Simulation summary

| Formula | Symmetry | System | observed | Method | Remark | Result |
|---|---|---|---|---|---|---|
| HfZr2WF12 | R-3m | -0.75% uniaxial strain along [1-100] | - | DFT (LDA) | - | cell length c 24.02 Å; ρ 4.878 g/cm³; ⟨d$_{NN}$⟩ 2.016 Å; d$_{min}$(W–first shell) 2.015 Å; maximum distance from W to its first-shell neighbors 2.018 Å; average transverse strain 0.421 % |
| WC-type niobium nitride | - | -3.6% equibiaxial strain in (10$\bar{1}$0) | unstrained NbN (WC type, P-6m2): a = 2.95, c = 2.772 Å (N-deficient, NbN0.80-NbN0.90); unstrained NbN (cubic, Fm-3m): density = 8.47 g/cm³ (298 K) | DFT-PBE | - | cell length c 2.777 Å; ρ 8.553 g/cm³; ⟨d$_{NN}$⟩ 2.181 Å; d$_{min}$(Nb–first shell) 2.181 Å; maximum distance from Nb to its first-shell neighbors 2.216 Å; out-of-plane strain ε$_{⊥}$ for the (10$\bar{1}$0) orientation 2.195 % |
| rhombohedral Cs$_{3}$RbClI$_{3}$ | #166 | +2% equibiaxial strain in (10$\bar{1}$0) | - | DFT-PBEsol | - | cell length c 7.842 Å; ρ 4.303 g/cm³; ⟨d$_{NN}$⟩ 3.748 Å; d$_{min}$(Cl–first shell) 3.748 Å; maximum distance from Cl to its first-shell neighbors 3.921 Å; out-of-plane strain ε$_{⊥}$ for the (10$\bar{1}$0) orientation -1.273 % |
| tetragonal copper indium oxide | #99 | at a pressure of 9 GPa | - | DFT-PBEsol | doubtful | cell length c 2.925 Å; ΔV/V -8.502 % |
| rhombohedral ScIn$_{2}$GaO$_{6}$ | #146 | -1.5% equibiaxial strain in (10$\bar{1}$0) | - | DFT-PBEsol | - | cell length c 13.96 Å; ρ 6.350 g/cm³; ⟨d$_{NN}$⟩ 2.028 Å; d$_{min}$(Ga–first shell) 1.946 Å; maximum distance from Ga to its first-shell neighbors 2.098 Å; out-of-plane strain ε$_{⊥}$ for the (10$\bar{1}$0) orientation 1.466 % |
| tetragonal Pb$_{2}$TiSnO$_{6}$ | #107 | uniaxial strain ∥ [100]: +1% | - | DFT-PBEsol | - | cell length c 8.053 Å; ρ 8.656 g/cm³; ⟨d$_{NN}$⟩ 2.079 Å; d$_{min}$(Ti–first shell) 1.875 Å; maximum distance from Ti to its first-shell neighbors 2.034 Å; average transverse strain -0.294 % |
| Li4SnSiAs4 | Amm2 | - | - | DFT-PBEsol | doubtful | cell length c 10.64 Å |
| trigonal MgGe$_{2}$SnO$_{5}$ | #156 | - | - | r2SCAN+rVV10 | doubtful | cell length c 15.29 Å |